First-principles data

triclinic Ta₂O₅(CO₂) (space group P1, triclinic)
functional: r2SCAN+rVV10
cell volume per atom: 14 Å^3/atom

zavaritskite (bismuthyl fluoride)
functional: a fit to the RPA's screening (on r2SCAN's bands)
screening wave vector: 1.36 Å⁻¹

Ra3Fe2ZrTi2Ge2N6 (space group P4/nmm), (001) surface, no spin
functional: DFT-r2SCAN
γ_surf: 0.3 J/m²

half-Heusler TiNiGe (space group F-43m), (100) surface, no spin
functional: DFT-r2SCAN
γ_surf: 2.4 J/m²

Mn2Pt (space group I41/amd)
functional: DFT-r2SCAN
maximum atomic magnetic moment μ_max: 3.95 μ_B
μ0M: 0.00 T
magnitude of the spin polarization at the Fermi level: 0.00 %
energy of the lowest non-ferromagnetic order relative to the ferromagnetic state: -202 meV per magnetic atom

SnSi (space group F-43m), no spin
functional: r2SCAN+rVV10
formation energy from the elements: 0.1 eV/atom

monoclinic Be₂Al₂O₅ (beryllium aluminum oxide) (space group C2/c, monoclinic)
functional: DFT-r2SCAN
cell volume per atom: 8 Å^3/atom

monoclinic Ni₃O₄ (nickel oxide) (space group C2/m, monoclinic)
functional: r2SCAN+U
maximum atomic magnetic moment μ_max: 1.68 μ_B
μ0M: 0.00 T
magnitude of the spin polarization at the Fermi level: 100 %
energy of the lowest non-ferromagnetic order relative to the ferromagnetic state: -48 meV per magnetic atom

monoclinic Si₂CO₂ (space group C2, monoclinic)
functional: r2SCAN+rVV10
cell volume per atom: 11 Å^3/atom

rhombohedral RhNbF₈ (rhodium niobium fluoride) (space group R3̄m, rhombohedral)
functional: r2SCAN+rVV10
formation energy from the elements: -2.5 eV/atom

cubic CdGa₆GeAs₈ (space group F4̄3m, cubic)
functional: DFT-r2SCAN
cell volume per atom: 24 Å^3/atom

monoclinic ordered Mg₀.₂₅Zn₀.₇₅S (space group C2, monoclinic)
functional: DFT-PBEsol
calculated density: 4.16 g cm⁻³
energy relative to competing phases: 138 meV per atom

Pb2Ni3O9 (space group I23)
functional: DFT-r2SCAN
formation energy from the elements: -0.9 eV/atom

trigonal MnFeHfN₃ (manganese iron hafnium nitride) (space group P3m1, trigonal)
functional: DFT-r2SCAN
formation energy from the elements: -0.8 eV/atom

AgTiVO5 (space group P21/c)
functional: DFT-r2SCAN
formation energy from the elements: -2.4 eV/atom

Be3ScN3 (space group P63/mmc)
functional: LAK
formation energy from the elements: -1.3 eV/atom

orthorhombic TiFeP (titanium iron phosphide) (space group Pnma, orthorhombic)
functional: DFT-r2SCAN
maximum atomic magnetic moment μ_max: 2.06 μ_B
μ0M: 0.00 T
magnitude of the spin polarization at the Fermi level: 0.00 %
energy of the lowest non-ferromagnetic order relative to the ferromagnetic state: -53 meV per magnetic atom

triclinic Ge₃MoSe₆ (space group P1̄, triclinic)
functional: r2SCAN+rVV10
formation energy from the elements: -0.3 eV/atom

monoclinic Ba₂Ag(PO₄)₂ (space group C2/m, monoclinic)
functional: DFT-HSE06
theoretical minimum direct energy gap: 2.29 eV

orthorhombic ScGe₃N₅ (space group Pbca, orthorhombic)
functional: DFT-r2SCAN
magnetic moment: 0.0 Bohr magnetons per atom

trigonal NiCoMnMo₄B₇N₇SeS₇Cl₆ (space group P3̄, trigonal), (0001) face
functional: r2SCAN+rVV10
ionization potential: 5.7 eV

CoGaGe2 (space group P-3m1)
functional: DFT-r2SCAN
formation energy from the elements: -0.1 eV/atom

orthorhombic MnCoB (manganese cobalt boride) (space group Fmmm, orthorhombic)
functional: DFT-r2SCAN
formation energy from the elements: -0.2 eV/atom

tetragonal MnScN₂ (manganese scandium nitride) (space group P4/nmm, tetragonal)
functional: DFT-r2SCAN
formation energy from the elements: -1.4 eV/atom